Computed values

Formula; System; Functional; Remark; Log10 of the prefactor of the reaction from the adsorbed state in s⁻¹ (250 °C); Log10 of the rate constant of the reaction from the adsorbed state in s⁻¹ (250 °C)
clean TiN(100) surface; "reaction [C2H5O]* + Mo(cht)(CO)3 → [C2H5O]Mo(cht)(CO)2* + CO (Mo(cht)(CO)3 = tricarbonyl(cycloheptatriene)molybdenum) at a full inhibitor layer of ethanol (bound by EtOH → C2H5O* + ½ H2; 6.7 per nm²), in-plane cell area 1.78 nm², pressure of the gas 10 Pa"; transition-state theory on r2SCAN+rVV10; "not checked against measurements; from a constrained structure, not a true saddle; its electronic state is in doubt; with estimated vibrations"; 10.8; -33.2
amorphous HfO2 with 6.7 OH per nm²; "reaction O-[C3H9Si]* + Hf(OiPr)4 → O-Hf(OiPr)3* + [C3H9Si]OiPr (Hf(OiPr)4 = tetraisopropoxohafnium) at a full inhibitor layer of (dimethylamino)trimethylsilane (bound by SiMe3(NMe2) + H* → SiC3H9* + C2H7N; 2.5 per nm²), 1.19 nm² cell, gas at 10 Pa"; transition-state theory on r2SCAN+rVV10; "not checked against measurements; crowded by its periodic images; one patch of a glass that a learned potential made; with estimated vibrations"; 8.1; -2.8
pristine W(110); "reaction AlCl3 → AlCl2* + Cl* at a full inhibitor layer of aniline (bound by aniline → C6H6N* + ½ H2; 2.7 per nm²), in-plane cell area 1.48 nm², pressure of the gas 10 Pa"; transition-state theory on r2SCAN+rVV10; "not checked against measurements; the inhibitors move aside, over an unknown barrier; with estimated vibrations"; 13.1; 3.7
bare Cu(111); "reaction [C2F3O2]* + HfCl4 → Cl* + [C2F3O2]HfCl3* at a full inhibitor layer of CF3COOH (bound by CF3COOH → C2O2F3* + ½ H2; 6.1 per nm²), less one molecule per cell,, 1.48 nm² cell, gas at 10 Pa"; transition-state theory on r2SCAN+rVV10; "not checked against measurements; from a constrained structure, not a true saddle; the top may be a constrained point on the way into the layer; with estimated vibrations"; 12.7; 9.1